DFT results

HSE06 hybrid DFT run on c-BN, complex of a vacant N site and a vacant B site, charge +1, spin 1/2, about Cs symmetry, nucleus: B with 4 N at 1.50 to 1.60 Å, 3.04 Å from the atom with the most spin, mean of 2 alike finished: nuclear quadrupole coupling constant of ¹¹B = -1.00 MHz, asymmetry parameter η = 0.17, Voronoi atomic spin population ρ = -0.002 electrons, spin-up minus spin-down s occupation in the atom's PAW sphere = -0.001 electrons, spin-up minus spin-down p occupation in the atom's PAW sphere = -0.002 electrons
r2SCAN on HSE06 geometries run on sinoite (N2OSi2), complex of H in an interstitial position and B substituting for Si, charge +1, spin 1/2, about C1 symmetry, nucleus: B with 1 O at 1.43 Å and 3 N at 1.52 to 1.70 Å, part of the defect, 1.64 Å from the atom with the most spin finished: nuclear quadrupole coupling constant of ¹¹B = -1.17 MHz, Voronoi atomic spin population ρ = -0.015 electrons
HSE06 hybrid DFT run on Si, complex of a native Si interstitial and a substitutional B impurity, charge 0, spin 1/2, about Cs symmetry, nucleus: B with 4 Si at 1.98 to 2.14 Å, part of the defect and with the most spin (remark: this charge is never the stable one) finished: nuclear quadrupole coupling constant of ¹¹B = -1.26 MHz, asymmetry parameter η = 0.40, Voronoi atomic spin population ρ = 0.360 electrons, spin-up minus spin-down s occupation in the atom's PAW sphere = 0.015 electrons, spin-up minus spin-down p occupation in the atom's PAW sphere = 0.176 electrons
HSE06 hybrid DFT run on low quartz (O2Si), complex of F substituting for O and B substituting for Si, charge -1, spin 1/2, about C1 symmetry, nucleus: B with 3 O at 1.43 to 1.44 Å and 1 F at 1.48 Å, part of the defect, 3.45 Å from the atom with the most spin (remark: this charge is never the stable one) finished: nuclear quadrupole coupling constant of ¹¹B = 1.26 MHz, asymmetry parameter η = 0.31, Voronoi atomic spin population ρ = 0.006 electrons, spin-up minus spin-down s occupation in the atom's PAW sphere = 0.001 electrons, spin-up minus spin-down p occupation in the atom's PAW sphere = 0.004 electrons
HSE06 hybrid DFT run on wurtzite GaN in P63mc, B on Ga's site next to interstitial N, charge +2, spin 1/2, about Cs symmetry, nucleus: B with 3 N at 1.45 to 1.47 Å, part of the defect, 1.45 Å from the atom with the most spin finished: nuclear quadrupole coupling constant of ¹¹B = 4.17 MHz, asymmetry parameter η = 0.32, Voronoi atomic spin population ρ = -0.008 electrons, spin-up minus spin-down s occupation in the atom's PAW sphere = -0.004 electrons, spin-up minus spin-down p occupation in the atom's PAW sphere = -0.013 electrons
r2SCAN on HSE06 geometries run on 4H-SiC in P63mc, B on C's site next to interstitial H, 4H polytype, charge -1, spin 1/2, on the quasi-cubic site of C, about Cs symmetry, nucleus: B with 1 H at 1.31 Å and 4 Si at 1.93 to 1.99 Å, part of the defect, 1.31 Å from the atom with the most spin (remark: this charge is never the stable one) finished: nuclear quadrupole coupling constant of ¹¹B = 1.16 MHz, Voronoi atomic spin population ρ = 0.079 electrons